DFT results

Ce2Ni2Sn [Immm], (001) surface, 7.7 Å film by PBEsol+SOC → WF 2.37 eV
titanite-type CaGe₂O₅ [#15], copper atom occupying a calcium lattice site, 1 out of 4 by r²SCANh (remark: doubtful) → calculated largest gap near EF 2.812 eV
ordered Sc₀.₈₇₅Al₀.₁₂₅N [#10], neutral scandium monovacancy (site 1 of 5), periodic cell with 32 atoms by hybrid DFT (HSE06) (remark: doubtful) → total spin magnetic moment of the cell 0.250 Bohr magnetons, highest spin moment of any atom 0.272 Bohr magnetons
Hf₆CuTe₂ [#189], (10-10) face, film 6.5 angstroms in thickness by r²SCAN+D3(BJ)-ATM → specific surface energy 1.53 J m⁻²
LuZn₂ [#74], (110) face, film 5.5 angstroms in thickness by HISS → WF 3.50 eV
ordered BaGa₀.₅Al₀.₅ [#160], neutral gallium monovacancy, periodic cell with 28 atoms by HISS → average DOS within approximately ±0.4 eV of the Fermi level 0.711 states/eV per atom
VFeIrRh [#119], nickel atom occupying an iron lattice site, 1 out of 8 by DFT-PBEsol (remark: doubtful) → average DOS within approximately ±0.4 eV of the Fermi level 0.920 states/eV per atom, spin polarization ratio near the Fermi energy -1.15 %, total spin magnetic moment of the cell 3.017 Bohr magnetons, highest spin moment of any atom 2.337 Bohr magnetons
Ca2MgPt2 [Immm] by hybrid DFT (HSE06) → average DOS within approximately ±0.2 eV of the Fermi level 0.332 states/eV per atom
ordered Sc₀.₆₂₅In₀.₃₇₅N [#65] by LC-ωPBE → calculated largest gap near EF 6.699 eV, calculated ε(lowest unoccupied) − ε(highest occupied) 6.699 eV
NbMoWSe₆ [#8] by HSE06+D3(BJ) → calculated energy band gap 0.00 eV
ZrTaAlC [P63mc] by WC → average DOS within approximately ±0.4 eV of the Fermi level 0.330 states/eV per atom
Rh₂ZnSn₄ [#166], gallium atom occupying a zinc lattice site, 1 out of 4 by PET-OMat-S (machine-learned potential) → substitutional energy -0.22 eV
Si₂C (disilicon carbide) [#10], neutral carbon monovacancy (next to 1 C), periodic cell with 24 atoms by DFT (r2SCAN) → maximum host-atom displacement 0.302 Å
Sc₄RhAu₂Ag [#166], (10-10) face, film 6.8 angstroms in thickness by hybrid DFT (HSE06) → WF 3.39 eV
8H-SiC [P63mc] by hybrid DFT (HSE06) → calculated largest gap near EF 2.683 eV, calculated ε(lowest unoccupied) − ε(highest occupied) 2.683 eV; vs experimental value: band gap 2.86 eV (8H, indirect, exciton gap)
Li₂SrAg₂P₂ [#166], tin atom occupying a phosphorus lattice site, 1 out of 8 by r²SCAN+SOC → substitutional energy 1.51 eV
TiNb₄ [#87] by HSE03 → average DOS within approximately ±0.4 eV of the Fermi level 1.247 states/eV per atom
In₂Al₄P₅Sb [#156], neutral aluminum self-interstitial, 36-atom host supercell, chemical potentials taken from the elemental phases by hybrid DFT (HSE06) (remark: doubtful: it includes the strain energy of another functional's geometry) → E_f 3.19 eV
Ir₇Rh₂ [#162], (11-20) face, film 9.4 angstroms in thickness by r²SCAN+D3(BJ)+SOC → average DOS within approximately ±0.2 eV of the Fermi level 1.117 states/eV per atom
Cs₂AsP₂ [#12] by AM05 (remark: doubtful: the cell and its end members may not have kept one structure) → E_mix (ref. Cs₂As₃ and Cs₂P₃, both Fmmm) 18.55 meV per atom
VCu₂ [#191], (10-10) face, film 7.2 angstroms in thickness by rev-vdW-DF2 → WF 5.32 eV
V3Mo8 [C2/m], Nb substituting for V (site 2 of 2), 1 in 9 by hybrid DFT (HSE06) (remark: doubtful: it includes the strain energy of another functional's geometry) → substitutional energy 0.22 eV
WO2Cl2, S substituting for Cl in a sheet, 25% S by hybrid DFT (HSE06) (remark: doubtful) → valence band maximum below the vacuum level 7.97 eV
V2Co2Au [P4/mbm], (100) surface, 6.8 Å film by DFT-PBEsol → mean nearest-neighbour distance 2.413 Å, vertical distance between the film's topmost and bottommost nuclei 5.318 Å, shortest nearest-neighbor distance 2.325 Å